Mn2CoAgSb2 (space group R3m), -3% uniaxial strain along [11-20] by MACE-MPA-0 (machine-learned potential) -> energy relative to the unstrained cell 3.421 meV/atom, uniaxial stress, positive in tension -1.839 GPa
BaSnP2O8 (space group C2/m), +1.6% uniaxial strain along [001] by GGA-PBE -> energy relative to the unstrained cell 1.232 meV/atom, uniaxial stress, positive in tension 1.633 GPa
Tl6VNbO8 (space group Amm2), +1.6% biaxial strain in the (001) plane by GGA-PBE -> energy relative to the unstrained cell 0.779 meV/atom, mean in-plane stress, positive in tension 0.479 GPa
TaVO5 (space group P21/m), +1.2% biaxial strain in the (001) plane by PET-OMAD-S+D3(BJ) (machine-learned potential) -> energy relative to the unstrained cell 3.047 meV/atom, mean in-plane stress, positive in tension 3.517 GPa
alpha-quartz SiO2, +1.5% uniaxial strain along [0001] by BKS (force field) -> energy relative to the unstrained cell 0.902 meV/atom, uniaxial stress, positive in tension 1.500 GPa
ordered Hf0.5Zr0.5S2 (space group P-3m1), +0.8% biaxial strain in the (0001) plane by DFT-LDA -> energy relative to the unstrained cell 1.352 meV/atom, mean in-plane stress, positive in tension 1.364 GPa
TiAlO3 (space group R3c), +1% uniaxial strain along [1-100] by SevenNet-l3i5 (machine-learned potential) -> energy relative to the unstrained cell 0.661 meV/atom, uniaxial stress, positive in tension 2.181 GPa
Mg2Cd3Zn3O8 (space group P3m1), +1.2% biaxial strain in the (11-20) plane by SevenNet-0 (machine-learned potential) -> energy relative to the unstrained cell 1.862 meV/atom, mean in-plane stress, positive in tension 1.802 GPa
MoO2, sheet, +4% biaxial strain in its plane by GGA-PBEsol -> energy relative to the unstrained cell 69.88 meV/atom, mean in-plane stress, positive in tension 11.41 N/m
ordered In0.25Ga0.75P (space group R3m), +2.4% biaxial strain in the (11-20) plane by PET-OMAD-S (machine-learned potential) -> energy relative to the unstrained cell 11.38 meV/atom, mean in-plane stress, positive in tension 3.487 GPa
WMoO6 (space group Fm-3m), +1% uniaxial strain along [111], other dimensions held by GGA-PBE -> energy relative to the unstrained cell 1.331 meV/atom, uniaxial stress, positive in tension 3.053 GPa
GeSi3O8 (space group P2/m), -2.4% uniaxial strain along [100] by PET-OMat-S (machine-learned potential) -> energy relative to the unstrained cell 4.423 meV/atom, uniaxial stress, positive in tension -7.011 GPa
In4SiGe3O14 (space group R-3m), -3% uniaxial strain along [1-100], other dimensions held by PET-OMat-S (machine-learned potential) -> energy relative to the unstrained cell 9.793 meV/atom, uniaxial stress, positive in tension -10.13 GPa
β′-AgZn, -2.25% biaxial strain in the (001) plane by LAK (remark: doubtful) -> energy relative to the unstrained cell 3.070 meV/atom
Nb (space group Im-3m), +2% biaxial strain in the (001) plane by GFN1-xTB (tight binding) -> energy relative to the unstrained cell 6.523 meV/atom, mean in-plane stress, positive in tension 2.492 GPa
ordered Ge0.75Si0.25 (space group R3m), -3% biaxial strain in the (10-10) plane by PET-OMAD-S (machine-learned potential) -> energy relative to the unstrained cell 18.56 meV/atom, mean in-plane stress, positive in tension -4.612 GPa
YBiV2O8 (space group I-4m2), -3% biaxial strain in the (110) plane by CHGNet 0.3.0 (machine-learned potential) -> energy relative to the unstrained cell 8.853 meV/atom, mean in-plane stress, positive in tension -3.329 GPa
ordered In0.5Al0.5Sb (space group R3m), +6.75% shear strain between [1-100] and [0001] by PET-OMat-S (machine-learned potential) -> energy relative to the unstrained cell 8.719 meV/atom, shear stress 1.238 GPa
CdZnSn2O6 (space group R3), +1.5% biaxial strain in the (10-10) plane, other dimensions held by SevenNet-l3i5 (machine-learned potential) -> energy relative to the unstrained cell 4.675 meV/atom, mean in-plane stress, positive in tension 3.712 GPa
Li2TaNbO6 (space group C2), -0.75% biaxial strain in the (001) plane by MACE-MPA-0 (machine-learned potential) -> energy relative to the unstrained cell 1.019 meV/atom, mean in-plane stress, positive in tension -1.752 GPa
PdNi3Ge4 (space group Pm), -3% uniaxial strain along [100] by SevenNet-0 (machine-learned potential) -> energy relative to the unstrained cell 2.292 meV/atom, uniaxial stress, positive in tension -1.720 GPa
InGa2AlO6 (space group R3), -0.75% uniaxial strain along [1-100] by SevenNet-0 (machine-learned potential) -> energy relative to the unstrained cell 0.413 meV/atom, uniaxial stress, positive in tension -1.680 GPa
Sr2ZrSnO6 (space group I4/m), -2% biaxial strain in the (110) plane by GGA-PBEsol -> energy relative to the unstrained cell 12.20 meV/atom, mean in-plane stress, positive in tension -7.496 GPa
hcp Fe, +3% uniaxial strain along [11-20], other dimensions held by EAM (force field) -> energy relative to the unstrained cell 3.335 meV/atom, uniaxial stress, positive in tension 3.304 GPa
Fe13Co3 (space group P4/mmm), +3% biaxial strain in the (001) plane, other dimensions held by EAM (force field) -> energy relative to the unstrained cell 23.66 meV/atom, mean in-plane stress, positive in tension 10.26 GPa
Li4TiO4 (space group Cmcm), +1% uniaxial strain along [001] by PET-OMat-S+D3(BJ) (machine-learned potential) -> energy relative to the unstrained cell 0.383 meV/atom, uniaxial stress, positive in tension 1.232 GPa
columbite CaNb2O6, +1.5% biaxial strain in the (001) plane by DFT-LDA -> energy relative to the unstrained cell 2.289 meV/atom, mean in-plane stress, positive in tension 2.281 GPa
BaSrBi (space group I4/mmm), +1% biaxial strain in the (001) plane by GGA-PBEsol -> energy relative to the unstrained cell 0.743 meV/atom, mean in-plane stress, positive in tension 0.319 GPa
2H-SiC (space group P63mc), +1% biaxial strain in the (0001) plane by Tersoff (force field) -> energy relative to the unstrained cell 3.751 meV/atom, mean in-plane stress, positive in tension 5.845 GPa
SnO, two-dimensional (2D) nanosheet, +1% uniaxial strain along a shortest lattice vector by GGA-PBEsol -> energy relative to the unstrained cell -0.056 meV/atom, uniaxial stress, positive in tension -0.067 N/m
Cu3Ni (space group I4/mmm), -2% uniaxial strain along [100] by MEAM (force field) -> energy relative to the unstrained cell 1.288 meV/atom, uniaxial stress, positive in tension -1.744 GPa
LiAg3Cl2Br2 (space group P4mm), +2% uniaxial strain along [100], other dimensions held by GFN1-xTB (tight binding) -> energy relative to the unstrained cell 1.737 meV/atom, uniaxial stress, positive in tension 1.213 GPa